{"compound": "180° domain boundary on (11-20) in wurtzite Al0.917Mg0.042Zr0.042N", "system": "armchair domain wall, single random-alloy snapshot (240 sites)", "method": "r2SCAN on r2SCAN+rVV10 geometries", "remark": "not checked against measurements", "wall energy [mJ/m²]": 257, "mean barrier for the wall to move one step, held flat [mJ/m²]": 287}
{"compound": "180° domain boundary on (21-30) in wurtzite AlN", "system": "kinked IDB*, kink spacing 2½ cells, migrating by kink motion, -3% biaxial strain perpendicular to the polar axis", "method": "r²SCAN", "remark": "not checked against measurements", "wall energy [mJ/m²]": 318.5, "barrier for the whole wall to move one step [mJ/m²]": 273.3, "change in polarization across the wall [μC/cm²]": 298.6}
{"compound": "180° domain boundary on (10-10) in wurtzite ZnO", "system": "IDB* boundary on {10-10}, -2% equibiaxial strain ⊥ c", "method": "HSE06 on r2SCAN+rVV10 geometries", "remark": "not checked against measurements", "wall energy [mJ/m²]": 160.5, "barrier for the whole wall to move one step [mJ/m²]": 297.4}
{"compound": "180° domain boundary on (10-10) in wurtzite GaN", "system": "IDB* boundary on {10-10}, -1% equibiaxial strain ⊥ c", "method": "r2SCAN+rVV10", "remark": "not checked against measurements", "wall energy [mJ/m²]": 363, "barrier for the whole wall to move one step [mJ/m²]": 604.3, "field that removes the barrier for the whole wall to move at 0 K [MV/cm]": 30, "change in polarization across the wall [μC/cm²]": 276.6}
{"compound": "(100) 180° DW in polar Pca21-phase Hf0.5Zr0.5O2", "system": "with the tetragonal pattern kept and the polar layers in register, cations ordered in planes that alternate along c, at -3% biaxial strain across the polar axis", "method": "r²SCAN", "remark": "not checked against measurements", "wall energy [mJ/m²]": 293.4, "barrier for the whole wall to move one step (with oxygen staying in its cation tetrahedron) [mJ/m²]": 68.3, "change in polarization across the wall (with oxygen staying in its cation tetrahedron) [μC/cm²]": 124.7}
{"compound": "(010) 180° DW in polar Pca21-phase ZrO2", "system": "tetragonal-like pattern retained with a half-cell shift of the polar layers, biaxial strain of -1% normal to the polar axis", "method": "HSE06 on r2SCAN+rVV10 geometries", "remark": "not checked against measurements", "wall energy [mJ/m²]": 263, "barrier for the whole wall to move one step (with oxygen staying in its cation tetrahedron) [mJ/m²]": 43.8}
{"compound": "180° domain boundary on (21-30) in wurtzite Al0.583Sc0.417N", "system": "IDB* domain wall, kink-to-kink distance 2½ cells, step carried by the kinks already present, one random site decoration over 216 sites", "method": "r2SCAN on r2SCAN+rVV10 geometries", "remark": "not checked against measurements", "wall energy [mJ/m²]": 194}
{"compound": "(010) 180° DW in polar Pca21-phase Zr0.982Si0.018O2", "system": "wall type with switched tetragonal distortion and zero relative shift of the polar layers, equivalent locally to Pbca, one random distribution of the cations, 168 sites in the model", "method": "PBEsol on r2SCAN+rVV10 geometries", "remark": "not checked against measurements", "wall energy [mJ/m²]": -14}
{"compound": "the 180° domain wall on (21-30) in wurtzite ZnS", "system": "an IDB* with a kink every 2½ cells, whose step moves those kinks, at +4% biaxial strain across the polar axis", "method": "HSE06 on r2SCAN+rVV10 geometries", "remark": "not checked against measurements", "wall energy [mJ/m²]": 109.9, "barrier for the whole wall to move one step [mJ/m²]": 67.7}
{"compound": "180° domain boundary on (10-10) in wurtzite InN", "system": "IDB* boundary on {10-10}, -2% equibiaxial strain ⊥ c", "method": "r2SCAN+rVV10", "remark": "not checked against measurements; one structure has almost no gap", "wall energy [mJ/m²]": 252.4, "barrier for the whole wall to move one step [mJ/m²]": 458.4}
{"compound": "the 180° domain wall on (010) in polar orthorhombic (Pca21) Hf0.500Zr0.500O2", "system": "with the tetragonal pattern kept and the polar layers in register, one random arrangement of 216 sites", "method": "r2SCAN+rVV10", "remark": "not checked against measurements", "wall energy [mJ/m²]": 383, "mean barrier for the wall to move one step, held flat (with oxygen staying in its cation tetrahedron) [mJ/m²]": 42}
{"compound": "the 180° domain wall on (10-10) in wurtzite Zn0.833Cd0.167O", "system": "the zigzag inversion boundary IDB*, one random arrangement of 216 sites", "method": "r2SCAN on r2SCAN+rVV10 geometries", "remark": "not checked against measurements", "wall energy [mJ/m²]": 149, "mean barrier for the wall to move one step, held flat [mJ/m²]": 232}